First-principles data

| compound | space group | case | functional | result | measured |
|---|---|---|---|---|---|
| hexagonal LaNb3O6 | P-62m | temperature: 300 | Boltzmann equation in PET-MAD, on a structure that the potential relaxed and DFT didn't | orientationally averaged κph at T = 300 K from the BTE with MLIP force constants 24.77 W/(m K); maximum directional lattice thermal conductivity κ_lat at T = 300 K (BTE with MLIP force constants) 31.37 W/(m K); lowest principal lattice thermal conductivity (LTC) at 300 K from a phonon BTE calculation with a machine learning potential (MLP) 11.58 W/(m K); max-to-min anisotropy ratio of the phonon thermal conductivity at 300 K from BTE calculations with a machine-learned force field 2.71; orientation-averaged phonon thermal conductivity at 300 K excluding phonon-isotope scattering (BTE with MLIP force constants) 24.81 W/(m K); mean relative phonon linewidth at 300 K (BTE, machine-learning potential) 0.48 % | - |
| triclinic NbAsO5 (niobium oxide arsenate) | P-1 | temperature: 300 | Boltzmann equation in PET-MAD, on a structure that the potential relaxed and DFT didn't | orientationally averaged κph at T = 300 K from the BTE with MLIP force constants 14.09 W/(m K); maximum directional lattice thermal conductivity κ_lat at T = 300 K (BTE with MLIP force constants) 18.55 W/(m K); lowest principal lattice thermal conductivity (LTC) at 300 K from a phonon BTE calculation with a machine learning potential (MLP) 10.87 W/(m K); max-to-min anisotropy ratio of the phonon thermal conductivity at 300 K from BTE calculations with a machine-learned force field 1.71; orientation-averaged phonon thermal conductivity at 300 K excluding phonon-isotope scattering (BTE with MLIP force constants) 14.10 W/(m K); mean relative phonon linewidth at 300 K (BTE, machine-learning potential) 1.10 % | - |
| tetragonal HfTa4Fe6Sb5 | I-4 | - | DFT-r2SCAN | cell volume per atom 17 Å³/atom | - |
| ZnTa2O6 | Pbcn | (010) surface | DFT-r2SCAN | E_surf 1.3 J/m2 | - |
| rhombohedral CaLa2Si2S2 | R-3m | spin-orbit: if heavy | phonons alone in r2SCAN, at 300 K | phonon contribution to the electrical resistivity at 300 K at the r2SCAN level, with any spin-orbit coupling (SOC) correction included 34.41 μΩ·cm; electronic mean free path ℓ at T = 300 K from r²SCAN, with any spin–orbit coupling correction included 8.8 nm | - |
| (0 0 1) orthorhombic Ga6TeSe4S4 surface | Pmmn | - | r2SCAN+rVV10 | E_surf 0.1 J/m2 | - |
| orthorhombic Pa2Fe3Co | Pmna | - | DFT-r2SCAN | G-modulus 39 GPa; modulus of elasticity 108 GPa | - |
| trigonal GeSi2As | P-3m1 | - | r2SCAN+D4 | incompressibility 47 GPa | - |
| PSe2 | P-3m1 | - | optB86b-vdW | total magnetic moment per atom 0.0 μB/atom | - |
| cubic Sr4Ni3H12 | Im-3m | - | DFT-r2SCAN | incompressibility 67 GPa | - |
| trigonal Al4Ir2O9 | P-3c1 | - | DFT-HSE06 | calculated smallest valence-to-conduction band separation at the same k-point 3.75 eV; calculated band gap including spin-orbit coupling 3.74 eV; crystal density 7.59 g/cm3; energy relative to competing phases 125 meV/atom | - |
| cubic In4Al3Si3O12Br | P-43n | - | r2SCAN+rVV10 | calculated smallest valence-to-conduction band separation at the same k-point 2.94 eV | - |
| monoclinic NbVO5 | P2_1/c | - | r2SCAN+U | cell volume per atom 16 Å³/atom | - |
| tetragonal ZnBe4Te5 | I-4 | - | DFT-HSE06 | cell volume per atom 24 Å³/atom | - |
| PtGeS | Pca21 | (010) surface | DFT-r2SCAN | valence band maximum below the vacuum level 5.8 eV | - |
| trigonal CsFe3Te3 | P-3 | - | DFT-r2SCAN | total magnetic moment per atom 0.0 μB/atom | - |
| monoclinic Mg2Zr2(TeO6)(BO3)2 | C2 | - | r2SCAN for the defects, against the other code's G0W0 band edges | p-type Fermi-level pinning energy relative to the G₀W₀ valence band maximum 2.56 eV; n-type doping limit below the G0W0 CBM 2.06 eV | - |
| cubic Cu6TiWTe8 | F-43m | - | DFT-HSE06 | calculated VBM–CBM gap 1.2 eV | - |
| Cs4Fe3AuAl3H18 | R3 | - | r2SCAN+rVV10 | formation energy from the elements -0.2 eV per atom | - |
| cubic InPo | Pm-3m | - | r2SCAN, intrinsic part, bands filled at 300 K | r2SCAN spin Hall conductivity with spin polarization parallel to the spin current 0 ħ/e S/cm; spin Hall conductivity (r2SCAN) 721 ħ/e S/cm | - |
| monoclinic Se5S | P2/c | temperature: 600, bands: hse06, carriers: holes, doping: 19 | AMSET without the carriers' screening of phonons (r2SCAN's bands fitted to HSE06's, with spin-orbit coupling) | AMSET thermopower at 600 K for 10¹⁹ cm⁻³ hole doping 429 uV/K | - |
| hexagonal TiS2 (titanium disulfide) | P6_3/mmc | - | HSE06+D3 | calculated smallest valence-to-conduction band separation at the same k-point 1.44 eV; crystal density 3.39 g/cm3; energy relative to competing phases 166 meV/atom | TiS2 (hexagonal, P-3m1): density = 3.22 g/cm³ |
| orthorhombic Nb3W | Cmme | - | DFT-r2SCAN | G-modulus 40 GPa; modulus of elasticity 113 GPa | - |
| (21-31) hexagonal Sc2TaB6 surface | P6/mmm | - | DFT-r2SCAN | E_surf 3.1 J/m2 | - |